With r2SCAN meta-GGA, we obtain for rhombohedral Sn$_4$Zr$_6$Y (#166) an optical dielectric constant (real part, 633 nm) of 3.1 and an imaginary part of the dielectric function at 633 nm of 16. With r2SCAN meta-GGA, we obtain for tetragonal InAuNb$_2$ (#139) an unscreened Drude ħω_p of 5.04 eV, a smallest principal Drude plasma energy ħω_p of 3.97 eV, a ħω of the lowest plasmon of 13.96 eV, a solar-weighted absorptance of an optically thick sample of 42 %, a visible light transmittance of a 10 nm film of 19 % and a bandwidth of hyperbolic dispersion of 0.00 eV. Calculations on trigonal Ce$_3$IBr$_7$ (#156) with HSE06 hybrid DFT yield a computed band gap in one spin channel of 4.82 eV. With r2SCAN+U, we obtain for K4VF6 (R-3c) a total magnetic moment per atom of 0.00 Bohr magnetons per atom. Calculations on triclinic C$_{28}$H$_{38}$Br$_2$Cu$_2$N$_2$P$_2$PtS$_2$ (#2) with r2SCAN+rVV10 shifted to the HSE06 gap yield a long-wavelength refractive index of 1.86, an ε$_∞$ of 3.47, a refractive index at 589 nm of 1.95, a long-wavelength Δn of 0.320, a birefringence Δn at 589 nm of 0.424 and a ν$_d$ of 11. Calculations on Co2TiIn (P4/mmm) with r2SCAN meta-GGA yield a reflectance at 450 nm of 53 %, a reflectance at 550 nm of 50 %, a reflectance at 633 nm of 53 % and a reflectance at 650 nm of 51 %. Calculations on BaF3 (P21/m) with HSE06 hybrid DFT yield a computed E$_g$^dir of 3.42 eV. Calculations on triclinic BiAg$_2$S$_3$ (#2) with r2SCAN meta-GGA yield a shortest Ag–S bond length of 2.49 Å and a shortest Bi–S bond length of 2.67 Å. Calculations on orthorhombic NiLa$_2$S (#63) with r2SCAN meta-GGA yield an average partial charge on lanthanum by Bader partitioning of 1.37 e, an average partial charge on nickel by Bader partitioning of -1.18 e and an average partial charge on sulfur by Bader partitioning of -1.57 e. Calculations on K3Mg2CdF9 (P-3m1) with r2SCAN meta-GGA yield an average electron effective mass of 0.64 m₀. With r2SCAN+rVV10, we obtain for the 119Sn Mössbauer spectrum of tetragonal SnEu$_2$LaN (#123) a Sn Mössbauer shift δ (w.r.t. CaSnO$_3$ or SnO$_2$) of 1.73 mm/s, a Mössbauer quadrupole splitting of tin of 0.06 mm/s, an EFG V$_{zz}$ (Sn) of -0.72 ×10²¹ V/m² and an asymmetry parameter of the electric field gradient at Sn of 0.00. Calculations on cubic Bi$_3$SnY$_4$ (#221) with r2SCAN+rVV10 yield a stiffness coefficient c$_{11}$ of 144 GPa, a stiffness coefficient c$_{12}$ of 18.2 GPa and a stiffness coefficient c$_{44}$ of 17.9 GPa. With r2SCAN meta-GGA, we obtain for BaPd4Ge (C2/m) a shortest Pd–Ge bond length of 2.46 Å and a shortest Ba–Pd bond length of 3.08 Å. With r2SCAN meta-GGA, we obtain for trigonal Ru$_2$NaRb$_3$O$_8$ (#164) a mean Ru spin magnetic moment including the spin polarization it induces of 2 μ_B. With r2SCAN meta-GGA, we obtain for Y5Ru4Cu (P4/mmm) a plasma frequency ω$_p$ of 4.92 eV, a root mean square (RMS) electron velocity on the Fermi surface of 5.97 ×10⁵ m/s, a resistivity–mean free path product (ρλ) of 12.9 ×10⁻¹⁶ Ω m², a lowest Drude plasma frequency of 4.78 eV, a plasma frequency along the direction where it is highest of 5.20 eV and a ρλ product along the best axis of 12.6 ×10⁻¹⁶ Ω m². With r2SCAN+rVV10, we obtain for monoclinic Nb$_2$TaSe$_6$ (#12) an average partial charge on tantalum by Bader partitioning of 1.83 e, an average partial charge on niobium by Bader partitioning of 1.52 e and an average partial charge on selenium by Bader partitioning of -0.81 e. Calculations on hexagonal OsTl$_3$F$_8$ (#186) with r2SCAN meta-GGA yield a max. atomic-sphere spin moment m$_s$ of 1.38 μ_B and an energy change from the most favourable altermagnetic order to the most favourable competing order of -2.4 meV per magnetic atom. Calculations on the 121Sb Mössbauer spectrum of tetragonal AcSbOSe$_2$ (#129) with r2SCAN+rVV10 yield a Sb Mössbauer isomer shift with respect to InSb of -5.79 mm/s, a nuclear quadrupole coupling constant of antimony of 8.24 mm/s, an EFG V$_{zz}$ (Sb) of -18.8 ×10²¹ V/m² and an asymmetry parameter of the electric field gradient at Sb of 0.00. With r2SCAN meta-GGA, we obtain for monoclinic Ag$_2$Pt$_5$Pd$_4$ (#12) a Pd 4d contribution to N(E$_F$) in states per eV per Pd atom of 1.22, a Pt 5d contribution to N(E$_F$) in states per eV per Pt atom of 1.28 and an Ag 4d contribution to N(E$_F$) in states per eV per Ag atom of 0.12. Calculations on cubic Rh$_4$Sc$_{11}$ (#225) with r2SCAN meta-GGA yield a volume per atom of 20.0 Å^3/atom. With r2SCAN meta-GGA, we obtain for Pd9ZnAl2 (P4/mmm) a g(E$_F$) of 0.82 per eV per atom. Calculations on monoclinic NbMnBa$_2$O$_6$ (#15) with r2SCAN+U yield a conduction-band effective mass along the [10$\bar{1}$] axis of 0.37 m₀, a conduction-band effective mass along b of 5.6 m₀ and a conduction-band effective mass along the [101] axis of 5.8 m₀. Calculations on rhombohedral Pt$_3$Ca$_4$ (#166) with r2SCAN meta-GGA yield a product of resistivity and electron mean free path along the least favourable axis of 29.1 ×10⁻¹⁶ Ω m². Calculations on orthorhombic Ba(OH)$_2$·3H$_2$O (#62) with HSE06 hybrid DFT yield a computed E$_g$^dir of 6.74 eV and a computed band gap in the presence of spin-orbit coupling of 6.74 eV. With r2SCAN meta-GGA, we obtain for monoclinic BaNaB$_5$O$_9$ (#14) a Pugh ratio (K/G) of 1.47, a speed of longitudinal sound waves of 4.65 km s⁻¹, a transverse acoustic velocity of 2.78 km s⁻¹, an average sound velocity of 3.08 km s⁻¹, a θ$_{Debye}$ of 403 K and a minimum lattice thermal conductivity of 1.1 W/(m K). With GW (G0W0@r2SCAN), we obtain for monoclinic Zn$_3$TeS$_2$ (#9) a computed bandgap energy of 2.89 eV. Calculations on tetragonal La$_4$Si$_2$O$_7$S$_3$ (#141) with r2SCAN meta-GGA yield an EFG V$_{zz}$ (Si) of -2.58 ×10²¹ V/m² and an asymmetry parameter of the electric field gradient at Si of 0.90. With r2SCAN meta-GGA, we obtain for monoclinic Pt$_4$Fe$_3$Nb$_2$ (#12) a volume per atom of 14.8 Å^3/atom. Calculations on Mg14TiCu (P-6m2) with r2SCAN meta-GGA yield a shortest Mg–Cu bond length of 2.99 Å, a NN Mg–Mg separation of 3.01 Å and a shortest Mg–Ti bond length of 3.09 Å. Calculations on monoclinic IrYSi (#14) with r2SCAN meta-GGA yield a plasma frequency ω$_p$ of 1.64 eV, a root mean square (RMS) electron velocity on the Fermi surface of 2.61 ×10⁵ m/s, a resistivity–mean free path product (ρλ) of 51.9 ×10⁻¹⁶ Ω m², a lowest Drude plasma frequency of 1.53 eV, a plasma frequency along the direction where it is highest of 1.73 eV and a ρλ product along the best axis of 48.4 ×10⁻¹⁶ Ω m². Calculations on triclinic V$_2$O$_6$H$_3$ (#2) with r2SCAN+U yield a V 3d electron count per atom (filled states) of 2.9, a normalized first moment of the occupied V 3d projected density of states about the VBM of -4.56 eV, an O 2p electron count per atom (filled states) of 4.8, a normalized first moment of the occupied O 2p projected density of states about the VBM of -4.31 eV, a H 1s electron count per atom (filled states) of 0.3 and a normalized first moment of the occupied H 1s projected density of states about the VBM of -7.64 eV. With r2SCAN meta-GGA, we obtain for monoclinic Al$_2$Au$_3$Pd (#12) a g(E$_F$) of 0.27 per eV per atom.